Task: estimate the optB86b-vdW result for an antiparallel bilayer of MoSi2N4 in AbBcBbA CbBaBbC stacking (sites lettered from the bottom, anions in capitals) (remark: not checked against measurements; sensitive to the choice of valence shells).
Answer: energy relative to AbBcBbA BaAcAaB stacking 37.79 meV per unit cell and interlayer spacing between the facing atomic planes 3.109 Å

Task: estimate the rev-vdW-DF2 result for an antiparallel bilayer of WSi2N4 in AbBcBbA CbBaBbC stacking (sites lettered from the bottom, anions in capitals) (remark: not checked against measurements; sensitive to the choice of valence shells).
Answer: energy relative to AbBcBbA BaAcAaB stacking 39.14 meV per unit cell and interlayer spacing between the facing atomic planes 3.125 Å